Computed values

With harmonic transition-state theory on rev-vdW-DF2, we obtain for the reaction TiI4* + Al* → TiI3* + AlI* on Al-terminated γ-TiAl(110) (remark: this method missed its lab check on barriers; an adsorbed state has a lower form, perhaps behind a barrier; DFT didn't follow the whole path) a log10 of the forward rate coefficient in s⁻¹ per surface site at 200 °C, for unit coverages of the reactants of 11.1, a log10 of the forward rate coefficient in s⁻¹ per surface site at 300 °C, for unit coverages of the reactants of 11.2 and a log10 of the forward rate coefficient in s⁻¹ per surface site at 400 °C, for unit coverages of the reactants of 11.3.

Calculations on the elementary step cyclo[C(CC)CCHCHCHCH]* → cyclo[CCCHCHCHCH]* + C2* over Mo(111) with harmonic transition-state theory on optB88-vdW//rev-vdW-DF2 (remark: the same calculation in rev-vdW-DF2 missed its lab check on barriers) yield a log10(k_1/s⁻¹), forward step, T = 200 °C of 5.3, a log10(k_1/s⁻¹), forward step, T = 300 °C of 6.7, a log10(k_1/s⁻¹), forward step, T = 400 °C of 7.7 and a 300 °C reverse rate constant per site at unit coverages, log10(k/s⁻¹) of 1.9.